[PBEsol ΔSCF on r2SCAN+rVV10 geometries] hydroxylated α-Al2O3(0001), with 15.3 bridging OH per nm², Nb atom (bonded to 5 Cl, and to O of the surface) of intact adsorbed NbCl5, coverage 0.73 per nm² (remark: its lab check passed, but had no case like this; its calibration, in a metal, may not carry over; a bond of the surface opens; less sure, as electrons probably drifted into a level that the hole pulls down; less sure for a transition metal in a compound): E_B(Nb 3d5/2) (adsorbate-free surface E_vac = 0, calibrated to one experimental line) = 211.43 eV